Simulation summary

Calculations on amorphous Al65Hf19Ti16 oxide with r2SCAN+rVV10 (remark: a learned potential made the glass; this method failed its lab check; its conductivities tend to be low) yield a vibrational thermal conductivity at 600 K in the Allen–Feldman model of 1.43 W/m-K. Calculations on amorphous Si67N33 at 2.723 g/cm³ with r2SCAN+rVV10 (remark: a learned potential made the glass; this method failed its lab check; its conductivities tend to be low) yield a vibrational thermal conductivity at 100 K in the Allen–Feldman model of 0.444 W/m-K, a vibrational thermal conductivity at 150 K in the Allen–Feldman model of 0.644 W/m-K, a vibrational thermal conductivity at 200 K in the Allen–Feldman model of 0.774 W/m-K, a vibrational thermal conductivity at 250 K in the Allen–Feldman model of 0.858 W/m-K, a vibrational thermal conductivity at 400 K in the Allen–Feldman model of 0.981 W/m-K and a vibrational thermal conductivity at 500 K in the Allen–Feldman model of 1.02 W/m-K. With r2SCAN+rVV10, we obtain for glassy germanium tantalum oxide (Ta/(Ge+Ta) = 0.45) (remark: a learned potential made the glass; this method failed its lab check; its conductivities tend to be low) a vibrational thermal conductivity at 600 K in the Allen–Feldman model of 0.723 W/m-K. With r2SCAN+rVV10, we obtain for glassy tantalum tungsten oxide (W/(Ta+W) = 0.16) (remark: a learned potential made the glass; this method failed its lab check; its conductivities tend to be low) a vibrational thermal conductivity at 600 K in the Allen–Feldman model of 0.705 W/m-K. With r2SCAN+rVV10, we obtain for glassy SiYON (30.5 at.% Si, 9.1 at.% Y, 32 at.% O and 28.4 at.% N) (remark: a learned potential made the glass; this method failed its lab check; its conductivities tend to be low) a vibrational thermal conductivity at 600 K in the Allen–Feldman model of 1.11 W/m-K. With r2SCAN+rVV10, we obtain for glassy boron yttrium aluminum oxide (B₀.₅Y₀.₃₂Al₀.₁₈O₁.₅) (remark: a learned potential made the glass; this method failed its lab check; its conductivities tend to be low) a vibrational thermal conductivity at 600 K in the Allen–Feldman model of 0.822 W/m-K. With r2SCAN+rVV10, we obtain for glassy SiMgON (38.8 at.% Si, 2.5 at.% Mg, 15.8 at.% O and 42.9 at.% N) (remark: a learned potential made the glass; this method failed its lab check; its conductivities tend to be low) a vibrational thermal conductivity at 100 K in the Allen–Feldman model of 0.460 W/m-K, a vibrational thermal conductivity at 150 K in the Allen–Feldman model of 0.740 W/m-K, a vibrational thermal conductivity at 200 K in the Allen–Feldman model of 0.956 W/m-K, a vibrational thermal conductivity at 250 K in the Allen–Feldman model of 1.12 W/m-K, a vibrational thermal conductivity at 400 K in the Allen–Feldman model of 1.41 W/m-K and a vibrational thermal conductivity at 500 K in the Allen–Feldman model of 1.51 W/m-K. Calculations on amorphous Si46S40Te14 with r2SCAN+rVV10 (remark: a learned potential made the glass; this method failed its lab check; its conductivities tend to be low) yield a vibrational thermal conductivity at 100 K in the Allen–Feldman model of 0.155 W/m-K, a vibrational thermal conductivity at 150 K in the Allen–Feldman model of 0.181 W/m-K, a vibrational thermal conductivity at 200 K in the Allen–Feldman model of 0.196 W/m-K, a vibrational thermal conductivity at 250 K in the Allen–Feldman model of 0.206 W/m-K, a vibrational thermal conductivity at 400 K in the Allen–Feldman model of 0.219 W/m-K and a vibrational thermal conductivity at 500 K in the Allen–Feldman model of 0.223 W/m-K. Calculations on glassy Ge–Sb–S (5 at.% Ge, 58 at.% Sb and 37 at.% S) with r2SCAN+rVV10 (remark: a learned potential made the glass; this method failed its lab check; its conductivities tend to be low) yield a vibrational thermal conductivity at 600 K in the Allen–Feldman model of 0.165 W/m-K. Calculations on glassy tin silicon indium oxide (Si/(Sn+Si+In) = 0.23, In/(Sn+Si+In) = 0.08) with r2SCAN+rVV10 (remark: a learned potential made the glass; this method failed its lab check; its conductivities tend to be low) yield a vibrational thermal conductivity at 600 K in the Allen–Feldman model of 0.736 W/m-K. With r2SCAN+rVV10, we obtain for glassy Si₀.₆₆₁N₀.₃₃₉:H (38 at.% H, density 2.170 g/cm³) (remark: a learned potential made the glass; this method failed its lab check; its conductivities tend to be low) a vibrational thermal conductivity at 600 K in the Allen–Feldman model of 0.762 W/m-K. Calculations on glassy niobium zirconium oxide (Zr/(Nb+Zr) = 0.5) with r2SCAN+rVV10 (remark: a learned potential made the glass; this method failed its lab check; its conductivities tend to be low) yield a vibrational thermal conductivity at 600 K in the Allen–Feldman model of 1.04 W/m-K. Calculations on glassy Ge–Sb–Se (24 at.% Ge, 38 at.% Sb and 38 at.% Se) with r2SCAN+rVV10 (remark: a learned potential made the glass; this method failed its lab check; its conductivities tend to be low) yield a vibrational thermal conductivity at 100 K in the Allen–Feldman model of 0.148 W/m-K, a vibrational thermal conductivity at 150 K in the Allen–Feldman model of 0.156 W/m-K, a vibrational thermal conductivity at 200 K in the Allen–Feldman model of 0.159 W/m-K, a vibrational thermal conductivity at 250 K in the Allen–Feldman model of 0.160 W/m-K, a vibrational thermal conductivity at 400 K in the Allen–Feldman model of 0.162 W/m-K and a vibrational thermal conductivity at 500 K in the Allen–Feldman model of 0.162 W/m-K. With r2SCAN+rVV10, we obtain for glassy zirconium hafnium lanthanum oxide (Hf/(Zr+Hf+La) = 0.27, La/(Zr+Hf+La) = 0.23) (remark: a learned potential made the glass; this method failed its lab check; its conductivities tend to be low) a vibrational thermal conductivity at 600 K in the Allen–Feldman model of 0.981 W/m-K. With r2SCAN+rVV10, we obtain for amorphous Sb23Ge7S50Se20 (remark: a learned potential made the glass; this method failed its lab check; its conductivities tend to be low) a vibrational thermal conductivity at 100 K in the Allen–Feldman model of 0.136 W/m-K, a vibrational thermal conductivity at 150 K in the Allen–Feldman model of 0.145 W/m-K, a vibrational thermal conductivity at 200 K in the Allen–Feldman model of 0.150 W/m-K, a vibrational thermal conductivity at 250 K in the Allen–Feldman model of 0.152 W/m-K, a vibrational thermal conductivity at 400 K in the Allen–Feldman model of 0.155 W/m-K and a vibrational thermal conductivity at 500 K in the Allen–Feldman model of 0.156 W/m-K. Calculations on glassy hafnium silicon lanthanum oxide (Si/(Hf+Si+La) = 0.26, La/(Hf+Si+La) = 0.25) with r2SCAN+rVV10 (remark: a learned potential made the glass; this method failed its lab check; its conductivities tend to be low) yield a vibrational thermal conductivity at 100 K in the Allen–Feldman model of 0.354 W/m-K, a vibrational thermal conductivity at 150 K in the Allen–Feldman model of 0.474 W/m-K, a vibrational thermal conductivity at 200 K in the Allen–Feldman model of 0.561 W/m-K, a vibrational thermal conductivity at 250 K in the Allen–Feldman model of 0.624 W/m-K, a vibrational thermal conductivity at 400 K in the Allen–Feldman model of 0.727 W/m-K and a vibrational thermal conductivity at 500 K in the Allen–Feldman model of 0.760 W/m-K.